P21/c Hf0.5Zr0.5O2, coherent with the (101) plane of the polar phase at -3% biaxial strain, in its own most stable orientation, one SQS supercell (Hf16Zr16O64) by LDA (remark: not checked against measurements; the monoclinic phase is strongly distorted) => shortest edge of the pseudocubic cell 4.847 Å, middle edge of the pseudocubic cell 5.173 Å, longest edge of the pseudocubic cell 5.413 Å
GaAs:S (F-43m, [S] = 1.4×10²¹ cm⁻³, 6.25% of the As sublattice), periodic charge-neutral doping, pristine r2SCAN lattice constants, SOC not included by LAK on r2SCAN geometries (remark: the same calculation in HSE06 missed its lab check; the sampled k-points may miss some valleys) => rise of the absorption edge (undoped host with as many electrons in jellium) 0.743 eV, optical effective mass (undoped host with as many electrons in jellium) 0.248 m_e, unscreened plasma energy (undoped host with as many electrons in jellium) 2.76 eV
Pca2₁ Hf0.5Zr0.5O2 with 6.25% Al on cation sites, compensated by vacancies on 1.56% of O sites, (001) epitaxial film, biaxial strain of -3%, alloy modelled by one Hf15Zr15Al2O63 SQS, spatially uniform switching via a tetragonal structure by LDA (remark: the same calculation in r2SCAN+rVV10 missed its lab check; real films switch at far lower fields) => intrinsic coercive field from the path's steepest slope (forward) 9.8 MV/cm, intrinsic coercive field from the path's steepest slope (backward) 8.7 MV/cm
O3 adsorbed on O-precovered Ir(111) with 9.7 O atoms per nm², 1.03 nm² of surface per periodic cell by rev-vdW-DF2 (remark: this method missed its lab check on clean surfaces; the layer rearranges into a higher form than its reference, and a lower one may exist; it may split as it lands; the search may have missed a lower arrangement of the layer) => adsorption energy (negative if bound) -1.59 eV